DFT results

RPBE//rev-vdW-DF2 run on the reaction H2* → 2 H* on Mo(110) precovered with 10.7 O per nm², 1.12 nm² cell (remark: not checked against measurements; the layer rearranges into a lower form than its reference; the layer has a lower arrangement that the search missed) finished: ΔE_rxn (species adsorbed separately) = -0.63 eV
r2SCAN+rVV10 run on NH3 adsorbed on chlorinated α-Al2O3(0001), with 5.1 terminal Cl and 5.1 bridging OH per nm², non-dissociative adsorption, θ = 0.73 nm⁻² (remark: at best metastable, as a reacted form is lower in r2SCAN+rVV10) finished: Bader net charge on the adsorbed molecule or its fragments = 0.02 e, ΔE_vac on adsorption = -0.60 eV
HSE06 at r2SCAN's lattice run on InGaZnO4 [P2/m], Si on Ga's site, Ga and Zn ordered in rows, charge +1, Cs symmetry, local vibrational mode: the 2nd highest of 4 (remark: its lab check passed, but had no case like this) finished: harmonic frequency = 856 cm-1
RPBE run on pseudomorphic Fe/Ag(100) (remark: the same calculation in r2SCAN+rVV10 missed its lab check on wetting) finished: incremental formation energy per atom of layer 1 vs. unstrained bulk metal (negative values indicate wetting) = 1.45 eV, incremental formation energy per atom of layer 2 vs. unstrained bulk metal = -0.19 eV, incremental formation energy per atom of layer 3 vs. unstrained bulk metal = 0.05 eV, change in surface energy on adding the first monolayer, relative to the bulk metal = 2.62 J/m2, average energy per atom to desorb the whole first monolayer as free atoms = 2.82 eV, energy change per atom on swapping the first monolayer with the substrate's outermost layer = -0.56 eV
r²SCAN run on aluminium [Fm-3m], defect pair of ruthenium and off-center fluorine, each replacing one aluminum atom,, 108-site supercell, pair separation 4.35 Å, lattice-site separation 2.82 Å, no common host neighbors, F coordinated by 3 Al finished: excess relaxation volume of the pair over the two separated defects combined = 1.6 Å³, max. displacement of a matrix atom = 0.19 Å, Ru Bader charge = -3.41 e, nearest Ru–Al separation = 2.64 Å, Ru off-site displacement = 0.14 Å, F Bader charge = -1.05 e
r²SCAN run on a-InGaZnO (In:Ga:Zn = 3:1:1), In atom (bonded to 5 O; 3.15 Å from the defect) at interstitial H (charge -1; as a hydroxyl; nearest metals In at 2.5 Å, Zn at 2.7 Å, In at 2.7 Å, In at 2.8 Å and In at 3.1 Å) (remark: such values missed their lab check, which had only other elements; a learned potential made the glass; it may ionize in a larger cell; metals trap two of the electrons, and in HSE06 such forms are almost never as stable as charge +1; includes a lasting rearrangement of the glass) finished: QCC C_Q for In-115 = 196 MHz, EFG tensor asymmetry = 0.65
rev-vdW-DF2 run on Co(tmeda)Cl2 adsorbed on Co/Si-terminated CoSi(100) precovered with 14.1 Si per nm², 1.56 nm² cell, tmeda: tetramethylethylenediamine (remark: the surface itself rearranges; an adsorbed state may be short-lived) finished: net adsorbate charge (Bader partitioning of the electron density) = -0.75 e, work function change upon adsorption, ΔΦ = -1.07 eV, largest harmonic frequency of the adsorbed species = 3059 cm-1
transition-state theory on r2SCAN+rVV10 run on amorphous SiO2 with 4.1 OH per nm², bis(ethylbenzene)molybdenum adsorbed on a full inhibitor layer of acetic acid (bound by AcOH + OH* → C2H3O2* + H2O; 3.4 per nm²), 1.45 nm² cell, gas at 10 Pa (remark: not checked against measurements; one patch of a glass that a learned potential made; the slab has a lower form; with estimated vibrations) finished: base-10 logarithm of the equilibrium fractional coverage of the intact adsorbate at 250 °C, without reactions = -8.6
r²SCAN run on amorphous TaC with one added Na atom, atom relaxed after insertion at the largest voids, unweighted mean over sites (remark: not checked against measurements; a learned potential made the glass; the glass settled further at some sites) finished: solution energy with bulk sodium as the reference state = 0.62 eV
HSE06 on r2SCAN+rVV10 geometries run on w-ZnO:Mg with Mg at 33.3% of cation sites, (0001) thin film, in-plane biaxial strain +3%, one Zn32Mg16O48 quasirandom supercell, homogeneous ferroelectric switching along the path through the planar h-BN-like configuration (remark: not checked against measurements) finished: polarisation switching barrier = 91.6 meV per formula unit
transition-state theory on ωB97M-V//r2SCAN+rVV10 run on amorphous Si3N4, surface groups: 4.3 NH2/nm² + 4.3 NH/nm², reaction N-[C4H8O]* + Ru(EtCp)2 → N-Ru(EtCp)* + [C4H8O]EtCp* (Ru(EtCp)2 = bis(ethylcyclopentadienyl)ruthenium) at a full inhibitor layer of butanal (bound by butanal → C4H8O*; 0.9 per nm²), at a gas pressure of 10 Pa, in a 1.16 nm² simulation cell (remark: not checked against measurements; a structure isn't fully relaxed; from a constrained structure, not a true saddle; its edge-sharing tetrahedra may be unusually reactive; one patch of a glass that a learned potential made; the slab has a lower form; with estimated vibrations) finished: log10(k/s⁻¹) from the adsorbed state at 250 °C = -48.1
HSE06 on r2SCAN geometries run on a-InGaZnO (In:Ga:Zn = 1:3:2), O atom (bonded to 1 In, 1 Ga and 1 Zn; 2.72 Å from the defect) at an O vacancy holding two H (charge 0; as two H on metals; the missing O was bonded to 2 In, 1 Ga and 1 Zn; nearest metals In at 1.6 Å, Ga at 1.8 Å, Zn at 2.7 Å, In at 3.3 Å and Ga at 3.8 Å) (remark: such values missed their lab check; a learned potential made the glass; the structure isn't a minimum in HSE06; includes a lasting rearrangement of the glass) finished: C_Q(¹⁷O) = 4.66 MHz